DFT results

According to B3PW91, SnSeO$_5$ [C2/c] has a median photon energy of the optical transitions of 11.27 eV.
At the r2SCAN+SOC level, the neutral Ta vacancy in Rh$_2$V$_3$Ta$_3$ [R32] (pure-element reservoirs, 32-atom supercell) shows a ΔE$_f$ of 3.76 eV.
According to HSE12s, the neutral Ru vacancy (site 1 of 4) in Ir$_2$Ru$_7$Nb$_3$ [P-4m2] (48-atom supercell) has a density of states within about 0.4 eV of the Fermi energy of 0.800 states/eV per atom.
At the r2SCAN+SOC level, Pb$_2$Cs$_2$STe$_2$ [C2/m] shows an effective mass of electrons of 1.11 m0.
According to hybrid DFT (HSE06), Rh$_2$Ir$_3$ [I4/mmm] has a density of states within about 0.4 eV of the Fermi energy of 0.824 states/eV per atom.
At the DFT (LDA) level, the IrB$_3$ (11-20) surface [P-6m2] (thickness t = 8.7 Å) (remark: doubtful: it includes the strain energy of another functional's geometry) shows a surface energy of 2.35 J m⁻².
According to DFT (r2SCAN), the SnAu (1 0 0) surface [Pnma] (thickness t = 8.7 Å) (remark: doubtful) has a density of states within about 0.2 eV of the Fermi energy of 0.402 states/eV per atom.
At the DFT (r2SCAN) level, ordered GaAs$_{0.6}$Sb$_{0.4}$ [Cm] shows a lattice parameter a of 7.155 angstrom, a unit cell dimension b of 20.73 angstrom and a c of 4.139 angstrom.
According to DFT-PBEsol, HgCdBeS$_3$ [P3m1] has a C$_{13}$ of 51.42 GPa, a C$_{33}$ of 141.6 GPa, a C$_{44}$ of 19.68 GPa, an isotropic Poisson ratio (VRH) of 0.362, a polycrystalline P-wave velocity of 4.116 km s⁻¹ and a S-wave velocity of the polycrystalline material of 1.914 km s⁻¹.
At the LDA+U+SOC level, UO2Br [Cmcm] shows a magnetic moment of 0.18 μB/atom.
At the rev-vdW-DF2 level, the (11-20) surface of BaZnGa [P63/mmc] (4.4 Å film) shows an E$_{vac}$ − E$_F$ of 2.99 eV.
At the hybrid DFT (HSE06) level, a Mg-for-Ti substitution in WNb$_4$TiC$_4$ [P-1] (substituted fraction x = 1/4) (remark: doubtful: the cell isn't fully relaxed) shows a substitution energy E$_{sub}$ of 3.14 eV.
At the r2SCAN+SOC level, a W-for-Nb substitution (next to 3 C and 3 N) in Nb$_2$Zr$_3$CN$_4$ [Cm] (substituted fraction x = 1/6) shows a density of states within about 0.4 eV of the Fermi energy of 0.318 states/eV per atom.
According to MACE-MPA-0 (machine-learned potential), AuNbZr$_2$ [P4/mmm] has a bulk modulus K of 113 GPa.
According to hybrid DFT (HSE06), the Eu$_2$H$_3$Br (11-20) surface [P-3m1] (thickness t = 4.0 Å) has an EA of 1.47 eV.
According to DFT (r2SCAN), the neutral vanadium vacancy in CrMo$_2$VN$_4$ [P3m1] (32-atom supercell) has a density of states within about 0.4 eV of the Fermi energy of 0.372 states/eV per atom, a degree of spin polarisation around E$_F$ of 15.85 %, a total spin moment per cell of 13.59 μB and a largest atomic spin magnetic moment of 2.381 μB.
According to DFT (r2SCAN), Al$_3$Ag$_4$ [Immm] has a density of states within about 0.2 eV of the Fermi energy of 0.264 states/eV per atom.
At the rVV10 level, a Cd-for-Sn substitution in D019 SnTi$_3$ [P6$_3$/mmc] (substituted fraction x = 1/6) shows a density of states within about 0.4 eV of the Fermi energy of 1.238 states/eV per atom.
According to hybrid DFT (HSE06), ZrMgNa$_2$Se$_4$ [P2/m] has a calculated E$_{gap}$ of 1.50 eV.
According to SCAN+rVV10, Ag$_2$MgSiSSe$_3$ [Cm] has a m$_h$* (harmonic average over directions) of 0.819 m0.
At the hybrid DFT (HSE06) level, the Zn$_4$Ag (0 0 1) surface [C2/m] (thickness t = 16.5 Å) shows an E$_{vac}$ − E$_F$ of 4.04 eV.
At the DFT-PBEsol level, a (0001) slab of Ni$_3$Rh$_2$ (t$_{film}$ ≈ 10 Å, surface ∥ parent {111}_cubic, outermost Ni → Cu) shows a density of states within about 0.2 eV of the Fermi energy of 1.269 states/eV per atom, a degree of spin polarisation around E$_F$ of -19.20 % and a largest atomic spin magnetic moment of 0.757 μB.
At the DFT-PBEsol level, Al$_4$Ni$_3$Ru [Cmmm] shows a density of states within about 0.4 eV of the Fermi energy of 0.466 states/eV per atom.
According to rVV10, a Te-for-Se substitution (3-fold site) in laitakarite (Bi$_4$Se$_3$) (substituted fraction x = 1/12) has a substitution energy E$_{sub}$ of 0.27 eV.
Experiment gives undoped TeO2 (α, P41212) an optical gap of 3.75 eV. According to PBEsol+U, a Cu-for-Te substitution in alpha-TeO$_2$ (substituted fraction x = 1/16) (remark: doubtful: the moment doesn't fit the electron count, so bands are partly filled on this k-mesh) has a calculated largest eigenvalue gap in the neighborhood of the Fermi level of 2.020 eV and a calculated ε(lowest unoccupied) − ε(highest occupied) of 0.000 eV.
At the PBEsol+DMFT level, the neutral Co vacancy (site 1 of 3) in NiCo$_3$La$_2$Si$_4$ [P-4m2] (30-atom supercell) shows a long-time d-shell moment in the paramagnet (maximum over sites) of 0.475 μB and a largest unscreened (instantaneous) d-shell local moment of 1.442 μB.
According to HSEsol, the neutral Zn vacancy in ZnRh$_2$Sr$_3$ [R-3c] (24-atom supercell) has a density of states within about 0.4 eV of the Fermi energy of 0.377 states/eV per atom.
At the DFT-PBEsol level, the La$_2$AsTe (1 1 0) surface [P4/mmm] (thickness t = 9.4 Å) shows a surface energy of 0.52 J m⁻².
At the rVV10 level, a Sn-for-As substitution in AlGa$_2$AsSb$_2$ [C222] (with 25% tin) shows a calculated ε(lowest unoccupied) − ε(highest occupied) of 0.000 eV.
At the rVV10 level, a free-standing 2D crystal of Pt$_3$SnS$_2$Se$_6$ [Pm] (layer count 1) shows a heat of formation of -0.26 eV atom⁻¹.
At the PBEsol+DMFT level, V$_2$SrO$_5$ [P2$_1$/m] shows a long-time d-shell moment in the paramagnet (maximum over sites) of 0.992 μB and a largest unscreened (instantaneous) d-shell local moment of 1.580 μB.
According to DFT (r2SCAN), a Sr-for-Ca substitution in BiPd$_6$Ca [P4/mmm] (substituted fraction x = 1/4) has a substitution energy E$_{sub}$ of 0.66 eV.